Computed values

| compound | space group | theory | result |
|---|---|---|---|
| Au1 B1 O2 | Cc, #9 | DFT (PBEsol) | Voigt–Reuss–Hill shear modulus 13.92 GPa; modulus of elasticity (Hill average) 35.56 GPa; Poisson's ratio (Voigt–Reuss–Hill average) 0.277; longitudinal sound speed in the polycrystalline material 2.527 km/s; transverse sound velocity v_t of the polycrystalline aggregate 1.403 km/s |
| Pt6 Ti1 Zn1 | P4/mmm, #123 | r2SCAN-L | ΔH_f -0.6 eV atom⁻¹ |